Calculated properties

1. GeS2 (Fdd2), Mn substituting for Ge (site 1 of 2), 1 in 12: r2SCAN meta-GGA net spin moment of the cell 3 μB, largest spin moment on one atom 2.922 μB
2. lenaite (AgFeS₂), point defect Pb_Ag, 1-in-16 replacement: GGA-PBEsol (remark: doubtful) net spin moment of the cell 0.152 μB, largest spin moment on one atom 2.808 μB